formula; symmetry; theory; result
RuSm6O12; R-3; r2SCAN; local magnetic moment on Ru excluding 4f moments 1.10 μB
CsErMnCl6; P312; r2SCAN+U+rVV10; local magnetic moment on Mn excluding 4f moments 4.50 μB